Simulation summary

HSE06 on r2SCAN geometries run on amorphous InGaZnO4 of low density (4.75 g/cm³), In atom (bonded to 6 O; 3.96 Å from the defect) at interstitial H (charge -1; as a hydroxyl; nearest metals Zn at 2.4 Å, In at 2.5 Å, Zn at 2.5 Å, Zn at 2.9 Å and Ga at 3.1 Å) (remark: such values missed their lab check, which had only other elements; a learned potential made the glass; metals trap two of the electrons, and in HSE06 such forms are almost never as stable as charge +1; the sign means little, as η is near 1) finished: indium-115 quadrupolar coupling C_Q = -208 MHz